Calculated properties

Ta2Mn (space group No. 63) by r2SCAN -> perceptual lightness L* 82, a* value 0.00, CIELAB b* 0.00, CIE 1976 a,b chroma 0.00
ZrAl (space group No. 123) by r2SCAN -> distance between the nearest zirconium and aluminum atoms 2.99 Å